GaNaO$_4$Zn$_2$ (I$\bar{4}$2m)
functional: PBEsol+U
elastic stiffness coefficient c$_{33}$: 113.4 GPa
elastic stiffness coefficient c$_{44}$: 63.40 GPa
highest zone-center phonon frequency of the computed cell: 635.2 cm^-1
isotropic Poisson ratio (VRH): 0.360
longitudinal wave speed c$_L$ in a polycrystal: 5.791 km s⁻¹
shear sound speed (polycrystalline): 2.709 km s⁻¹

CSi$_2$Ti$_6$ (P$\bar{6}$2m)
functional: DFT-PBEsol
elastic stiffness coefficient c$_{33}$: 287.6 GPa
elastic stiffness coefficient c$_{44}$: 130.4 GPa
isotropic Poisson ratio (VRH): 0.219
longitudinal wave speed c$_L$ in a polycrystal: 8.327 km s⁻¹
shear sound speed (polycrystalline): 4.995 km s⁻¹
θ$_D$ from elastic constants: 685.9 K

Ag$_2$LaSn$_2$Sr (P$\bar{3}$m1)
functional: DFT-HSE06
elastic stiffness coefficient c$_{33}$: 48.15 GPa
elastic stiffness coefficient c$_{44}$: 25.81 GPa
isotropic Poisson ratio (VRH): 0.250
longitudinal wave speed c$_L$ in a polycrystal: 3.541 km s⁻¹
shear sound speed (polycrystalline): 2.044 km s⁻¹
θ$_D$ from elastic constants: 222.8 K

Ca$_2$NSbZn (P4/mmm)
functional: DFT-PBEsol
elastic stiffness coefficient c$_{33}$: 137.6 GPa
elastic stiffness coefficient c$_{44}$: 61.26 GPa
isotropic Poisson ratio (VRH): 0.219
longitudinal wave speed c$_L$ in a polycrystal: 5.315 km s⁻¹
shear sound speed (polycrystalline): 3.189 km s⁻¹
θ$_D$ from elastic constants: 390.3 K

Ge$_3$S$_5$Se (R3)
functional: rVV10
elastic stiffness coefficient c$_{33}$: 35.28 GPa
elastic stiffness coefficient c$_{44}$: 9.25 GPa
isotropic Poisson ratio (VRH): 0.270

Ti5Cu (P4/mmm)
functional: DFT-PBEsol
elastic stiffness coefficient c$_{33}$: 157.3 GPa
elastic stiffness coefficient c$_{44}$: 74.91 GPa
unscreened plasma energy averaged over polarisation directions: 3.505 eV
intraband plasma frequency ω$_p$ (E ∥ ab): 3.817 eV
bare c-axis plasma frequency ω$_p$,c: 2.778 eV
product of resistivity and electron mean free path, averaged over directions: 11.02 10⁻¹⁶ Ω m²

LaZnAl3 (I-4m2)
functional: DFT-PBEsol
elastic stiffness coefficient c$_{33}$: 132.3 GPa
elastic stiffness coefficient c$_{44}$: 30.56 GPa
unscreened plasma energy averaged over polarisation directions: 3.358 eV
intraband plasma frequency ω$_p$ (E ∥ ab): 3.448 eV
bare c-axis plasma frequency ω$_p$,c: 3.171 eV
product of resistivity and electron mean free path, averaged over directions: 26.28 10⁻¹⁶ Ω m²

Ge$_2$IrRhSr (I$\bar{4}$m2)
functional: DFT-PBEsol
elastic stiffness coefficient c$_{33}$: 134.0 GPa
elastic stiffness coefficient c$_{44}$: 67.54 GPa
unscreened plasma energy averaged over polarisation directions: 3.959 eV
intraband plasma frequency ω$_p$ (E ∥ ab): 3.372 eV
bare c-axis plasma frequency ω$_p$,c: 4.928 eV
product of resistivity and electron mean free path, averaged over directions: 21.30 10⁻¹⁶ Ω m²

CuHf$_2$Sb$_3$ (P$\bar{4}$m2)
functional: DFT-PBEsol
elastic stiffness coefficient c$_{33}$: 180.7 GPa
elastic stiffness coefficient c$_{44}$: 46.33 GPa
isotropic Poisson ratio (VRH): 0.289
longitudinal wave speed c$_L$ in a polycrystal: 4.143 km s⁻¹
shear sound speed (polycrystalline): 2.255 km s⁻¹
θ$_D$ from elastic constants: 271.2 K

Mg$_5$Se$_2$Te$_3$ (I$\bar{4}$m2)
functional: vdW-DF-C09
elastic stiffness coefficient c$_{33}$: 46.50 GPa
elastic stiffness coefficient c$_{44}$: 19.37 GPa
isotropic Poisson ratio (VRH): 0.350
longitudinal wave speed c$_L$ in a polycrystal: 4.063 km s⁻¹
shear sound speed (polycrystalline): 1.951 km s⁻¹
θ$_D$ from elastic constants: 207.9 K

HfMoS4 (R3m)
functional: rVV10
elastic stiffness coefficient c$_{33}$: 50.39 GPa
elastic stiffness coefficient c$_{44}$: 10.13 GPa
isotropic Poisson ratio (VRH): 0.283

GaRhZr$_4$ (I422)
functional: DFT-PBEsol
elastic stiffness coefficient c$_{33}$: 177.5 GPa
elastic stiffness coefficient c$_{44}$: 45.01 GPa
unscreened plasma energy averaged over polarisation directions: 3.195 eV
intraband plasma frequency ω$_p$ (E ∥ ab): 2.568 eV
bare c-axis plasma frequency ω$_p$,c: 4.175 eV
product of resistivity and electron mean free path, averaged over directions: 15.91 10⁻¹⁶ Ω m²